Computed values

Crystal & System & Functional & Calculated bandgap [eV] \\
\hline
Ge$_2$SSe & ultrathin sheet, +1% in-plane biaxial strain & HSE06 & 1.6 \\